Calculated properties

Formula  Symmetry  System  Functional  Result
monoclinic gallium oxide  -  uniaxial [010] strain of +2%  r²SCAN  maximum distance from O to its first-shell neighbors 2.103 angstrom; average strain perpendicular to the loading direction -0.544 %
GeSi4C  Imm2  -  HSE06  lowest zone-center optical phonon frequency (negative if imaginary) 119.6 cm^-1